Calculated properties

AlN, N-on-Al antisite, charge -2, spin 1, about Cs symmetry, nucleus: N with 1 N at 1.33 Å, part of the defect and with the most spin by PBEsol on HSE06 geometries -> ¹⁴N isotropic hyperfine coupling constant 19.7 MHz, ¹⁴N anisotropic hyperfine constant b (A∥ = a + 2b) -17.0 MHz, ¹⁴N quadrupole coupling constant e²qQ/h 0.87 MHz, site spin magnetisation (Voronoi-cell integration) 1.231 electrons